Within PET-MAD-S 1.6 (machine-learned potential), cubic ordered Ta₀.₇₅Nb₀.₂₅ [Fm3̄m] is found to have a GH of 27.43 GPa, a Young's modulus E in the Hill approximation of 76.75 GPa, a highest zone-center phonon frequency of the computed cell of 164.3 1/cm and a mixing enthalpy (reference states: Nb and Ta, both in space group Im3̄m) of -1.775 meV per atom.

Within PET-MAD-S 1.6 (machine-learned potential), orthorhombic La₃ThZn₂ [Fmm2] (remark: doubtful: it relaxed to a cell whose proportions differ from the given one's by over 8%) is found to have a GH of 10.22 GPa, a Young's modulus E in the Hill approximation of 27.78 GPa, a highest zone-center phonon frequency of the computed cell of 128.3 1/cm, a polycrystalline Poisson's ratio ν (Hill average) of 0.359, a longitudinal acoustic velocity (polycrystalline average) of 2.474 km s⁻¹ and a transverse wave speed cT in a polycrystalline solid of 1.159 km s⁻¹.

Within PET-MAD-S 1.6 (machine-learned potential), In2Al2As3Sb [Pmm2] is found to have a GH of 29.04 GPa, a Young's modulus E in the Hill approximation of 74.66 GPa, a highest zone-center phonon frequency of the computed cell of 338.9 1/cm, a polycrystalline Poisson's ratio ν (Hill average) of 0.285, a Vickers hardness HV from an empirical formula of 4.385 GPa and a longitudinal acoustic velocity (polycrystalline average) of 4.473 km s⁻¹.

Within MEAM (force field), monoclinic MnFe₂Co₂Ni₇ [P2/m] is found to have a GH of 84.07 GPa, a Young's modulus E in the Hill approximation of 219.5 GPa, a highest zone-center phonon frequency of the computed cell of 301.2 1/cm, a ΔE_mix vs. P2/m Mn₃Co₂Ni₇ and P2/m Fe₃Co₂Ni₇ of 7.831 meV per atom, a polycrystalline Poisson's ratio ν (Hill average) of 0.306 and a longitudinal acoustic velocity (polycrystalline average) of 5.926 km s⁻¹.

monoclinic ordered ZnIn₀.₅Ga₁.₅O₄ [Cm] was studied in MACE-MPA-0+D3(BJ) (machine-learned potential), where its GH equals 54.82 GPa, its Young's modulus E in the Hill approximation equals 147.9 GPa and its highest zone-center phonon frequency of the computed cell equals 660.1 1/cm.

orthorhombic TaW₂MoN₄ [Amm2] was studied in PET-OMat-S (machine-learned potential), where its GH equals 160.9 GPa, its Young's modulus E in the Hill approximation equals 420.1 GPa and its polycrystalline Poisson's ratio ν (Hill average) equals 0.305.

Within MACE-MPA-0 (machine-learned potential), monoclinic ordered Mg₀.₇₅Cd₀.₁₂₅Zn₀.₁₂₅O [P2/m] is found to have a GH of 82.72 GPa, a Young's modulus E in the Hill approximation of 208.9 GPa and a polycrystalline Poisson's ratio ν (Hill average) of 0.263.

Within DFT-PBE, rhombohedral ordered Mg₀.₅Zn₀.₅HfO₃ [R3] is found to have a GH of 83.75 GPa, a Young's modulus E in the Hill approximation of 214.5 GPa, a highest zone-center phonon frequency of the computed cell of 741.4 1/cm, a ΔE_mix vs. R3c ZnHfO₃ and R3c MgHfO₃ of 0.256 meV per atom, a polycrystalline Poisson's ratio ν (Hill average) of 0.281 and a longitudinal acoustic velocity (polycrystalline average) of 5.976 km s⁻¹.

Within Stillinger-Weber (force field), monoclinic Cd₂Hg₃ZnTe₆ [Cm] is found to have a GH of 17.18 GPa, a Young's modulus E in the Hill approximation of 45.61 GPa, a polycrystalline Poisson's ratio ν (Hill average) of 0.328, a longitudinal acoustic velocity (polycrystalline average) of 3.098 km s⁻¹, a transverse wave speed cT in a polycrystalline solid of 1.568 km s⁻¹ and a θD from elastic constants of 163.4 K.

Ga5PAs2Sb2 [Imm2] was studied in PET-MAD-S 1.6 (machine-learned potential), where its GH equals 37.89 GPa, its Young's modulus E in the Hill approximation equals 93.65 GPa, its polycrystalline Poisson's ratio ν (Hill average) equals 0.236, its Vickers hardness HV from an empirical formula equals 5.721 GPa, its longitudinal acoustic velocity (polycrystalline average) equals 4.577 km s⁻¹ and its transverse wave speed cT in a polycrystalline solid equals 2.691 km s⁻¹.

zincblende AlP was studied in GFN1-xTB (tight binding), where its GH equals 36.70 GPa, its Young's modulus E in the Hill approximation equals 92.89 GPa, its C11 equals 99.15 GPa, its C12 equals 49.43 GPa, its C44 equals 47.66 GPa and its polycrystalline Poisson's ratio ν (Hill average) equals 0.265.

Within DFT (r2SCAN), rhombohedral ScZnAlO₄ [R3m] is found to have a GH of 75.00 GPa, a Young's modulus E in the Hill approximation of 199.1 GPa, a C11 of 296.7 GPa, a C12 of 141.1 GPa and a C13 of 134.2 GPa.